CH3CH(CH3)OH adsorbed on Mo(110) precovered with 1.1 PhMe per nm² (1.75 nm² cell) was studied in rev-vdW-DF2, where its total net Bader charge summed over the adsorbate atoms equals -0.08 e, its Δφ on adsorption equals -0.37 eV and its largest harmonic frequency of the adsorbed species equals 3369 cm-1.

RhCl on the Si-terminated RhSi(011) surface (MnP type, axes b < a < c) with a precoverage of 15.2 Si per nm² (1.58 nm² of surface per periodic cell) was studied in rev-vdW-DF2 (remark: the surface itself rearranges), where its total net Bader charge summed over the adsorbate atoms equals -1.51 e, its Δφ on adsorption equals 0.13 eV and its largest harmonic frequency of the adsorbed species equals 284 cm-1.

Within rev-vdW-DF2, adsorbed CHCHCH on Ir(100) is found to have a total net Bader charge summed over the adsorbate atoms of -0.35 e, a work-function difference between the surface with and without the adsorbate, one adsorbate per 1.19 nm² of -0.54 eV and a largest harmonic frequency of the adsorbed species of 3030 cm-1.

Within rev-vdW-DF2, Ru(acac)2(CO)2 adsorbed on Ru(0001) precovered with 5.0 CH3 per nm² (1.59 nm² cell, acac: acetylacetonate) is found to have a total net Bader charge summed over the adsorbate atoms of -1.21 e, a Δφ on adsorption of -0.03 eV and a largest harmonic frequency of the adsorbed species of 3111 cm-1.

Within rev-vdW-DF2, dmap adsorbed on Al/Cu-terminated θ-CuAl2(101) (dmap: 1-dimethylamino-2-propoxide) is found to have a total net Bader charge summed over the adsorbate atoms of -1.00 e, a work-function difference between the surface with and without the adsorbate, one adsorbate per 1.41 nm² of -1.14 eV and a largest harmonic frequency of the adsorbed species of 3019 cm-1.

Within rev-vdW-DF2, CH₂C(C)CH* on Al/Cu-terminated η2-CuAl(001), Miller indices in the b < c < a setting is found to have a total net Bader charge summed over the adsorbate atoms of -2.55 e, a work-function difference between the surface with and without the adsorbate, one adsorbate per 1.23 nm² of 0.32 eV and a largest harmonic frequency of the adsorbed species of 3042 cm-1.

MeOH adsorbed on GaN(0001), with three Cl for every four top Ga atoms (coverage 0.95 per nm², intact) was studied in r²SCAN+rVV10 (remark: the slab has an unscreened polarization field; at best metastable, as a reacted form is lower in r2SCAN+rVV10), where its q_ads (Bader, net) equals 0.02 e and its VL shift upon adsorption equals -0.30 eV.

Within rev-vdW-DF2, an atom of hydrogen bound to the silicon-terminated (111) face of NiSi₂ already covered with 1.7 PF₃ units per square nanometer (1.15 nm² of surface per periodic cell) (remark: an adsorbed state may be short-lived) is found to have a total net Bader charge summed over the adsorbate atoms of -0.61 e, a Δφ on adsorption of 0.03 eV and a largest harmonic frequency of the adsorbed species of 2013 cm-1.

adsorbed WF₆ on Ge(111):Cl with every surface Ge site bearing one Cl (molecular adsorption, coverage 0.80 nm⁻²) was studied in r²SCAN+rVV10, where its q_ads (Bader, net) equals -0.02 e and its VL shift upon adsorption equals 0.02 eV.

cyclo-C(CH₃)(O)CHCCHCH_ads at the Rh(100) surface was studied in rev-vdW-DF2, where its total net Bader charge summed over the adsorbate atoms equals -0.76 e, its work-function difference between the surface with and without the adsorbate, one adsorbate per 1.16 nm² equals -0.67 eV and its largest harmonic frequency of the adsorbed species equals 3057 cm-1.

Within rev-vdW-DF2, Al(CH3)2 adsorbed on Al/Ni-terminated NiAl(110) precovered with 1.2 iPr-amd per nm² (1.64 nm² cell, iPr-amd: N,N'-diisopropylacetamidinate) is found to have a total net Bader charge summed over the adsorbate atoms of 0.42 e, a Δφ on adsorption of 0.12 eV and a largest harmonic frequency of the adsorbed species of 2991 cm-1.